DFT results

Within r²SCAN+rVV10, Si/Ce co-doped tetragonal ZrO₂ (P42/nmc) with 3.12% Si and 3.12% Ce on the cation sites (stress-free, one quasi-random Zr30SiCeO64 cell) is found to have a mean Born dynamical charge of Si of 3.79 e, a mean Born dynamical charge of Zr of 5.45 e, a mean Born dynamical charge of Ce of 5.37 e and a mean Born dynamical charge of O of -2.70 e.